DFT results

Crystal  System  Functional  Remark  Eel(quartet) − Eel(doublet) [eV]
gaseous OsI4⁺  doublet, cation of: osmium tetraiodide  ωB97M-V//ωB97X-D3(BJ)  the ion may have a lower form  0.23
gaseous ZrCl(NMe2)⁻  doublet, anion of: chloro(dimethylamido)zirconium  ωB97M-V//ωB97X-D3(BJ)  -  0.45
gaseous PtOBr  name: bromooxoplatinum  B2GP-PLYP-D3(BJ)//ωB97X-D3(BJ)  a ground state's spin is unsure  0.09
gaseous Zr(NEt2)  name: (diethylamido)zirconium  B2GP-PLYP-D3(BJ)//ωB97X-D3(BJ)  a ground state's spin is unsure  0.28
gaseous RhI3⁺  doublet, rearranged, cation of: rhodium triiodide  r²SCAN-D4//ωB97X-D3(BJ)  a ground state's spin is unsure  0.20
gaseous Fe(CO)3⁻  doublet, anion of: tricarbonyliron  r²SCAN-D4//ωB97X-D3(BJ)  a ground state's spin is unsure  0.40
gaseous TaCl(OEt)  name: chloro(ethoxo)tantalum  r²SCAN-D4//ωB97X-D3(BJ)  a ground state's spin is unsure  -0.06
gaseous Ti(OMe)2⁻  doublet, anion of: dimethoxotitanium  PBE0-D3(BJ)//ωB97X-D3(BJ)  -  0.40